## ScNaTe2 [R3m]
r²SCAN results
ΔH$_f$: -1.35 eV atom⁻¹